According to PBEsol, Sc₆Co₂NiPt₃ (I4mm) has a bulk modulus of 137 GPa.
According to PBEsol, In₃GaAl₂As₆ (P4̄m2) has a bulk modulus of 63 GPa.